Computed values

* TiMoSeTe₃ (#156), neutral Se monovacancy (site 1 of 2), 36-site supercell, all Δμ = 0 relative to the elemental phases: r2SCAN+rVV10 energy of formation 2.99 eV